Simulation summary

Crystal	Space group	Theory	Film's extinction coefficient k at 248 nm	Film's refractive index n at 248 nm
titanium vanadium oxide (Ti$_{6}$VO$_{12}$)	P1	r2SCAN+U with the gap of HSE06, with independent particles	0.56	2.88
intermetallic Fe$_{13}$Pt$_{3}$	Amm2	r2SCAN, with independent particles	2.25	1.39
CaFeO$_{10}$Si$_{4}$	P4/ncc	r2SCAN+U with the gap of HSE06, with independent particles	0.01	1.74
intermetallic RbTl$_{2}$Sn$_{2}$	I4/mmm	r2SCAN+rVV10, with independent particles	2.32	0.95
intermetallic Ca$_{2}$Rh$_{3}$Bi$_{5}$	Cmc2$_{1}$	r2SCAN, with independent particles	2.44	1.84
murdochite-type MnNi$_{6}$O$_{8}$	-	r2SCAN+U with the gap of HSE06, with independent particles	0.76	3.17
copper tin oxide (Cu$_{6}$SnO$_{8}$)	Fm$\bar{3}$m	r2SCAN+U with the gap of HSE06, with independent particles	0.97	2.29
zircon-type samarium chromate(V)	-	r2SCAN, with independent particles	0.74	2.62
spinel zinc gallium oxide	Fd$\bar{3}$m	r2SCAN with the gap of HSE06, with independent particles	0.16	2.14
intermetallic Mg$_{4}$CoCu$_{3}$	Pmm2	r2SCAN, with independent particles	2.15	0.75
intermetallic V$_{3}$Zn	Cmmm	r2SCAN, with independent particles	2.98	1.38
Ruddlesden-Popper dicalcium manganate	I4$_{1}$/acd	r2SCAN with the gap of HSE06, with independent particles	1.29	2.43
In$_{4}$SbTe$_{3}$	I4/mmm	r2SCAN+rVV10, with independent particles	2.36	1.30
strontium palladium arsenide (SrPd$_{2}$As$_{2}$)	I4/mmm	r2SCAN, with independent particles	1.44	2.05
lanthanum nickel indium boride (La$_{4}$Ni$_{2}$InB$_{6}$)	R$\bar{3}$m	r2SCAN, with independent particles	2.25	1.84
iron nitride (Fe$_{8}$N)	I4/mmm	r2SCAN, with independent particles	2.38	1.46
copper cobalt oxide (Cu$_{2}$CoO$_{4}$)	C2/m	r2SCAN+U with the gap of HSE06, with independent particles	0.94	1.42
lutetium vanadium oxide (LuVO$_{3}$)	Pnma	r2SCAN+U with the gap of HSE06, with independent particles	0.20	2.45
As$_{3}$Pd$_{4}$Se$_{5}$	R3	r2SCAN+rVV10, with independent particles	1.90	1.67
intermetallic Sc$_{5}$Ga$_{3}$	C2/m	r2SCAN, with independent particles	1.80	2.32
intermetallic MgPt$_{3}$Ga$_{3}$	R$\bar{3}$	r2SCAN, with independent particles	2.08	1.77
intermetallic SrHgSn	P6$_{3}$mc	r2SCAN+rVV10, with independent particles	2.20	1.21
InGa2N3	Cmc21	r2SCAN with the gap of HSE06, with independent particles	0.39	2.62
vanadium iron germanide (VFe$_{6}$Ge)	R$\bar{3}$m	r2SCAN, with independent particles	2.47	1.50